Computed values

| compound | system | method | substitution energy [eV] |
|---|---|---|---|
| InGaSe₂ | Zn_In in a sheet, 1 out of 8 | MACE-MPA-0 (machine-learned potential) | 0.09 |